compound	space group	case	method	remark	result
AlN (aluminium nitride)	P6$_3$mc, #186	ordered B-for-Al substitution (1 per 2 Al sites), wurtzite structure, neutral AlBN2 cell of symmetry Cm, B fills whole (0001) planes, in shear on (10-10) along [-12-10], other stresses relaxed	PBEsol	not checked against measurements; the cell distorts with no load, and only one orientation of that was followed; B has broken a bond, so the cell is no longer wurtzite; earlier instabilities weren't tested	ideal shear strength (first peak of the true stress) 6.19 GPa; engineering shear strain at the peak stress 14 %; change in the ideal shear strength from the pure host's -63.1 %
gas-phase ion-pair formation e⁻ + W(CO)4(NMe3) → W(CO)4⁻ + NMe3⁺ + e⁻	-	-	PBE0-D3(BJ)//ωB97X-D3(BJ)	not checked against measurements	thermochemical threshold energy at 0 K 7.26 eV
Al,Ta-codoped polar orthorhombic ZrO$_2$ (Pca2₁) with 6.25% Al and 6.25% Ta on the cation sites	-	(001) film at -2% biaxial strain, one quasi-random Zr28Al2Ta2O64 cell, uniform polarization reversal with oxygen crossing the cation planes, through Pbcm	HSE06 on r2SCAN+rVV10 geometries	not checked against measurements	switching barrier 138.1 meV per formula unit
a-InGaZnO (In:Ga:Zn = 1:3:2)	-	O atom (bonded to 2 Ga and 1 Zn; 1.82 Å from the defect) at interstitial H (charge +1; as a hydroxyl; nearest metals Ga at 2.4 Å, Zn at 2.6 Å, Ga at 2.7 Å, Ga at 2.9 Å and Zn at 3.0 Å)	r2SCAN	such values missed their lab check; a learned potential made the glass	quadrupole coupling C_Q of ¹⁷O 4.26 MHz; field-gradient asymmetry η 0.78
hydroxylated α-cristobalite SiO$_2$(101) (single silanols, 4.9 OH/nm²)	-	band of the Si-O stretch of O bonded to Mo and Si (mixed with the Mo-O stretch of O bonded to Mo and Si; one mode per cell) at the reacting site after the step O-MoCl3(OH)* + H2O → O-MoCl2(OH)2* + HCl (earlier: MoCl5 binds at O-H and loses Cl as HCl, then H2O replaces the grafted group's Cl with OH, releasing HCl), 1.6 nm² cell	rev-vdW-DF2	such values missed their lab check in r2SCAN+rVV10; the product may have lower forms	harmonic wavenumber 957 cm-1
H_i in a-Sn-Zn-O (Sn:Zn = 1:2)	-	154-atom sample no. 6	HSE06 + transition-state theory with r2SCAN prefactors	a learned potential made the glass; the activation energy is too high, to judge by measurements on In-Ga-Zn oxides	activation energy of the defect's diffusivity (charge +1, 100 to 400 °C) 1.18 eV; log10 of the diffusivity's Arrhenius prefactor in cm²/s (charge +1, 100 to 400 °C) -1.0
otherwise clean GaAs(001)–c(4 × 4)-α	-	reaction H2(g) + Cl* → H* + HCl(g) (exchange with a surface group; the molecule's H atom bonds to the surface group's Cl atom, and the rest of the molecule stays on the surface) at a surface Ga atom, a neighbouring As bears H, the dimer is the middle one of its block, 1.28 nm² cell	r2SCAN+rVV10	-	zero-point correction to the activation barrier (from the adsorbed state) -0.02 eV; zero-point correction to the transition-state energy (relative to the separated reactants) 0.05 eV; zero-point correction to the adsorption energy before reaction 0.07 eV; zero-point correction to the reaction energy (from the separated reactants to the separated products) 0.06 eV
a-InGaZnO (In:Ga:Zn = 5:1:6)	-	O atom (bonded to 1 In, 1 Ga and 1 Zn; 2.84 Å from the defect) at an O vacancy with one H 2.7 Å away (charge -1; as H on metal; the missing O was bonded to 1 In, 1 Ga and 1 Zn; the metals nearest to the vacant site are Ga at 1.6 Å, Zn at 1.7 Å, In at 2.3 Å, Zn at 3.2 Å and Zn at 3.7 Å)	HSE06 on r2SCAN geometries	such values missed their lab check; a learned potential made the glass; it may ionize in a larger cell; metals trap two of the electrons, and in HSE06 such forms are almost never as stable as charge +1	quadrupole coupling C_Q of ¹⁷O -3.74 MHz
cubic SrTiO$_3$ (Pm-3m) with a 3.7% La fraction on the Sr sublattice (6.2×10²⁰ cm⁻³)	-	periodic array of neutral dopants, at the undoped r2SCAN lattice, no spin-orbit coupling	r2SCAN	the same calculation in HSE06 missed its lab check; forms that distort the whole host were lower	theoretical change in the band gap (undoped host with as many electrons in jellium) 0.052 eV; optical effective mass (undoped host with as many electrons in jellium) 0.717 m_e; unscreened plasma energy (undoped host with as many electrons in jellium) 1.09 eV
excess V atom in non-crystalline Ta$_2$N	-	relaxed from the largest voids, mean over sites	PBEsol on r2SCAN geometries	the same calculation in r2SCAN missed its lab check; a learned potential made the glass; the glass settled further at some sites; single hops understate the barrier to diffusion	barrier of the easiest single hop 1.65 eV; solution energy at the easiest hop's saddle (against bulk V) 1.10 eV
hexagonal gallium mononitride	-	arsenic-on-nitrogen substitution complexed with a fluorine interstitial defect (As$_\text{N}$–F$_\text{i}$), charge 0, spin 1/2, about Cs symmetry, nucleus: Ga with 3 N at 1.93 to 1.95 Å, 1 F at 2.15 Å and 1 As at 2.40 Å, 2.4 Å from the atom with the most spin	DD-PBE0 on HSE06 geometries	this charge is never the stable one; the isotropic part lacks core polarization	isotropic ⁶⁹Ga hyperfine coupling a 31.5 MHz; axial ⁶⁹Ga hyperfine coupling b (A∥ = a + 2b) 21.6 MHz
Al$_2$O$_3$/In$_{0.5}$Ga$_{0.5}$As(110) interface with a nearby arsenic vacancy	-	0.6 Å into the In0.5Ga0.5As from interface 1, the upper (110) face of In0.5Ga0.5As against Al2O3, at a site bonded to 1 Al + 2 Ga + 1 In	r2SCAN	one site in one model; a metastable level in HSE06; includes a wider rearrangement of the stack; not converged with the cell's size; the same calculation in HSE06 missed its lab check	transition level above valence band of In0.5Ga0.5As (0/-1) 0.03 eV
Al7BN8	Cm	Pt on B's site, an ordered alloy	r2SCAN with HSE06 band edges	-	zero phonon line (electron capture at charge 0) 2.61 eV; relaxation energy (electron capture at charge 0) 0.65 eV; mean phonon energy (electron capture at charge 0) 77 meV; lower bound on the Huang Rhys factor (electron capture at charge 0) 8.4; classical barrier to nonradiative capture (electron capture at charge 0) 1.48 eV; emission width at 300 K (electron capture at charge 0) 0.55 eV
ZrSiO4	I41/amd	F on O's site next to N on O's site, charge +1, spin 1/2, about Cs symmetry, nucleus: Zr with 6 O at 2.07 to 2.25 Å, 1 N at 2.22 Å and 1 F at 2.61 Å, 2.22 Å from the atom with the most spin	r2SCAN on HSE06 geometries	the isotropic part lacks core polarization; in a test radical the isotropic part was over 25% off the all-electron value	axial ⁹¹Zr hyperfine coupling b (A∥ = a + 2b) 1.16 MHz
diamond-cubic germanium	Fd$\bar{3}$m, #227	substitutional cobalt (Co$_\text{Ge}$), neutral, 1 unpaired electron	r2SCAN	-	distance from Co to Ge (the nearest Ge) 2.30 Å; stretching force constant between Co and Ge (the nearest Ge) 7.6 eV/Å²; distance from Co to Ge (the 2nd to 4th nearest Ge) 2.31 Å; stretching force constant between Co and Ge (the 2nd to 4th nearest Ge) 6.7 eV/Å²
bare Ir(111) surface	-	ordered monolayer of the amine C8H19N (R-NH2 → RNH2*, R = octyl)	rev-vdW-DF2	not checked against measurements; a thicker slab probably binds a little more strongly; a small difference, which magnifies errors	reaction energy per added molecule (on going from 3.93 to 4.49 per nm², negative if favourable) -0.5 eV; reaction energy per added molecule (on going from 4.49 to 5.24 per nm², negative if favourable) -1.2 eV
amorphous SiOₓ (x = 1.5) containing one interstitial W atom	-	charge 0, mean over cells	PBEsol on r2SCAN geometries	not checked against measurements; the glass is a bond-switching model	barrier to migrate 10 Å from its lowest site 3.53 eV
amorphous In-Ga-Zn oxide (In:Ga:Zn = 1:1:2)	-	Zn atom (bonded to 4 O; 3.31 Å from the defect) at an O vacancy with one H 3.4 Å away (charge -1; as H on metal; the missing O was bonded to 1 Ga and 3 Zn; the metals nearest to the vacant site are Zn at 1.5 Å, Ga at 1.6 Å, Zn at 2.8 Å, Zn at 3.3 Å and Zn at 3.4 Å)	LAK on r2SCAN geometries	such values missed their lab check; a learned potential made the glass; metals trap two of the electrons, and in HSE06 such forms are almost never as stable as charge +1	quadrupole coupling C_Q of ⁶⁷Zn 23.3 MHz
vacuum-separated ZrO$_2$ ($\bar{1}$11) slab containing 6 cation layers and constructed from the monoclinic structure (space group P21/c)	-	bare, doped with 1 Be for Zr and 1 O vacancy per 44 Å² cell, dopants in the outermost cation layer	r2SCAN on r2SCAN+rVV10 geometries	the same calculation in r2SCAN+rVV10 missed its lab check	segregation energy from the film's middle (negative if favorable) -1.972 eV per Be
the gas-phase ligand exchange SiBr4 + GeH4 → SiHBr3 + GeH3Br	-	-	ωB97X-D3(BJ)	-	Si-Br distance (reacting bond in the first reactant) 2.18 Å; Si-Br Mayer bond order (reacting bond in the first reactant) 1.26; Hirshfeld charge on the Si in the first reactant 0.25 e; Ge-H distance (reacting bond in the second reactant) 1.53 Å; Ge-H Mayer bond order (reacting bond in the second reactant) 0.96; Hirshfeld charge on the Ge in the second reactant 0.24 e
Cu substituted at Sc sites of the Al$_3$Sc(111)/3C-SiC(111) coincidence interface, Si-terminated on the 3C-SiC side	-	most stable site, one solute atom per 1.16 nm², matched at 4:13 surface cells, rotated by 13.9°, SiC strained by 4.1% and 4.1%	r2SCAN	an idealized interface, with no sites tried inside the SiC	shortest Cu-Si distance from the solute 2.42 Å; shortest Cu-Al distance from the solute 2.71 Å; Bader charge of the Cu solute -0.60 e; Hirshfeld magnetic moment of the Cu solute 0.00 μB; Voronoi volume of the Cu solute 15.9 Å³
a-InGaZnO (In:Ga:Zn = 10:1:1)	-	In atom (bonded to 5 O and 1 H; to 5 O without the defect; 2.08 Å from the defect) at an O vacancy holding two H (charge 0; as two H on metals; the missing O was bonded to 2 Ga and 1 Zn; nearest metals Ga at 1.6 Å, Ga at 2.1 Å, Zn at 2.1 Å, Ga at 3.2 Å and In at 3.5 Å)	r2SCAN	not checked against measurements; a learned potential made the glass; includes a lasting rearrangement of the glass; with the core hole its sign may differ	initial-state In 1s binding-energy shift (relative to its element's mean in the defect-free film) 0.00 eV; initial-state In 1s binding-energy shift (relative to the same atom without the defect) -0.03 eV
reaction Al(CH3CH(CH2)CH3)(hfac)* → Al(hfac)* + CH3CH(CH2)CH3* on Al/Cu-terminated θ-CuAl2(101)	-	hfac: hexafluoroacetylacetonate	rev-vdW-DF2	this method puts whole depositions too far uphill	reaction energy (each species adsorbed separately) 0.53 eV
bare Co(0001) surface	-	ordered monolayer of the carboxylic acid C12H24O3 (R-COOH → RCOO* + ½ H2, R = 11-hydroxyundecyl)	BEEF-vdW on rev-vdW-DF2 geometries	not checked against measurements; a small difference, which magnifies errors	reaction energy per added molecule (on going from 3.81 to 4.76 per nm², negative if favourable) -1.6 eV; reaction energy per added molecule (on going from 4.76 to 5.44 per nm², negative if favourable) -0.1 eV
ZrSi$_2$ (zirconium disilicide)	Cmcm, #63	chlorine interstitial defect (Cl$_\text{i}$), another low site, Cl takes a site of Si and pushes that atom out, Cl next to 2 Zr and 7 Si, host Si displaced off the lattice sites, 0.58 Å from the nearest ideal Si site	r2SCAN	-	shortest Cl-Zr distance 2.45 Å; shortest Cl-Si distance 2.57 Å
reaction 5 Mo(N(CH3)2)4(g) + 3/2 Si2H6(g) → Mo5Si3(s) + 29/2 HN(CH3)2(g) + 11/2 CH3NCH2(g)	-	-	ωB97M-V with measured sublimation enthalpies and rev-vdW-DF2's formation energy of the solid	this method missed its lab check	reaction enthalpy at 298 K -10.08 eV
B_Zr in a-Zr$_{41}$Si$_{11}$N$_{48}$	-	mean over sites	PBEsol on r2SCAN geometries	not checked against measurements; a learned potential made the glass; some hops don't start from their lowest state; sites were chosen for an easy hop of the host's atom	barrier to hop into a neighbouring Zr vacancy 1.26 eV
cubic yttrium sesquioxide	Ia$\bar{3}$, #206	cobalt-on-yttrium substitution (Co$_\text{Y}$), in its lowest form at each charge	HSE06	its two charges lie on unlike sites or axes; not checked against measurements	transition level above valence band (-1/-2) 5.05 eV; pressure coefficient of the transition level's height above the valence band (-1/-2) 60 meV/GPa; pressure coefficient of the transition level's depth below the conduction band (-1/-2) -31 meV/GPa
initially bare m-WO$_3$(001) after substitution of 5.5 O/nm² by 2 F per O removed	-	removal of one surface atom as WO2F2(g), 1.08 nm² cell	r2SCAN+rVV10	not checked against measurements; a rebuilt layer, which a real surface needn't reach; an upper bound	removal energy (at the easiest site found, with any ligands taken from the surface) 2.14 eV
hexagonal lanthanum sesquioxide	P$\bar{3}$m1, #164	aluminum-on-lanthanum substitution complexed with a strontium-on-lanthanum substitution (Al$_\text{La}$–Sr$_\text{La}$), charge 0, spin 1/2, about C1 symmetry, nucleus: La with 7 O at 2.36 to 2.78 Å, 2.71 Å from the atom with the most spin	HSE06	a lower, rearranged state exists	net spin on the atom (in its Voronoi cell) -0.005 electrons; net p spin on the atom (in its PAW sphere) -0.001 electrons; net d spin on the atom (in its PAW sphere) -0.002 electrons; net f spin on the atom (in its PAW sphere) -0.001 electrons
prereactive complex in the gas-phase abstraction reaction of ZrF$_4$ with GeH$_3$ forming ZrF$_3$ and GeH$_3$F	-	doublet	ωB97X-D3(BJ)	-	entropy at 298 K and 1 bar relative to the separated reactants -117.1 J/(mol K); Zr-Ge distance (additional bond between the two reactants) 3.22 Å; Zr-Ge Mayer bond order (additional bond between the two reactants) 0.20; total Hirshfeld charge on the first reactant's atoms -0.16 e; net spin population on the first reactant's atoms 0.22
an N vacancy with added F near the interface of Si3N4 on the polar faces of GaN	-	1.2 Å into the amorphous Si3N4 from interface 1, the Ga face, (0001), of GaN against Si3N4	r2SCAN	one site in one model; a metastable level in HSE06; the same calculation in HSE06 missed its lab check	transition level above valence band of GaN (+2/+1) 1.96 eV; transition level above valence band of GaN (+1/0) 1.46 eV